{"formula": "CuAuSn", "case": "(001) film, about 13 Å thick, with Sb for the outermost Sn", "xc": "GGA-PBE", "work function [eV]": 4.62}
{"formula": "GeSb2Te4 (GST124)", "sg": "#166", "case": "(10-11) slab, 7.3 Å film", "xc": "GGA-PBE", "work function [eV]": 4.45}
{"formula": "(11-20)-oriented HfZr surface", "sg": "#187", "case": "6.4 Å film", "xc": "GGA-PBE", "work function [eV]": 3.11}
{"formula": "(110)-oriented Ti2ZnSi surface", "sg": "#47", "case": "4.5 Å film", "xc": "GGA-PBE", "work function [eV]": 4.49}